Calculated properties

RbTbSe₄ in No. 125 by HSE06 (remark: 4f levels left out) -> theoretical minimum direct band gap 2.11 eV, theoretical band-gap energy (incl. SOC) 1.25 eV
MgPo in No. 216 by r2SCAN+rVV10 -> formation energy from the elements -0.74 eV per atom
La₈Ga₇MoO₂₄ in No. 2 by HSE06 -> largest local moment 1.59 Bohr magnetons, magnetic polarization J 0.07 T, min(E_non-FM) − EFM -1 meV per magnetic atom
Ba₅Sb₂O₂ in No. 123, (001) slab by r2SCAN -> E_surf 0.57 J/m2
Co₂ZrSn in No. 123 by r2SCAN -> modulus of rigidity (G) 60 GPa, modulus of elasticity 157 GPa
Cs₂₄Cr₇O₂₄(AsO₄) in No. 1 by r2SCAN -> bulk modulus B0 30 GPa
Y₂ZrN₃ in No. 71 by r2SCAN -> density 6.33 g cm⁻³, formation energy with respect to competing phases 14 meV per atom, cohesive energy (E_coh) 6.68 eV per atom, DOS at the Fermi level 0.19 per eV per atom
Mn₇InN₂ in No. 123, (001) slab by RPBE (remark: on the Mn2N side of (001), next to Mn) -> dissociative adsorption barrier of gas-phase H₂ (RPBE) 0.54 eV, RPBE transition-state energy for H₂ dissociation 0.54 eV, dissociative chemisorption energy of H₂ with fragments on neighbouring sites at the RPBE level -0.13 eV
La2Au in Pnma, (013) surface by r2SCAN -> workfunction 2.91 eV
La4CoBr5 in C2/m by r2SCAN -> bulk modulus B0 20 GPa
FeSi-type OsSi by HSE06 -> theoretical minimum direct band gap 1.19 eV, theoretical band-gap energy (incl. SOC) 0.77 eV [experiment: band gap = 0.34 eV (cubic), band gap = 0.34 eV (cubic FeSi type, 300 K)]
AgAsSe₃F₆ in No. 12 by r2SCAN+rVV10 -> magnetization M 0.00 Bohr magnetons per atom
Co₂AlGe₂ in No. 164 by r2SCAN -> bulk modulus B0 153 GPa
TlSrO₂ in No. 65 by the study of doping limits (r2SCAN, against HSE06's band edges) -> p-type doping limit above the VBM 0.73 eV
MgZnGe in P4/nmm by r2SCAN -> density 5.01 g cm⁻³, formation energy with respect to competing phases 61 meV per atom, cohesive energy (E_coh) 2.47 eV per atom, DOS at the Fermi level 0.22 per eV per atom
K₂MgTe₂ in No. 72 by derived from HSE06, and from the study of doping limits (r2SCAN+rVV10, against HSE06's band edges) -> width of the Fermi-level window between the doping limits 2.80 eV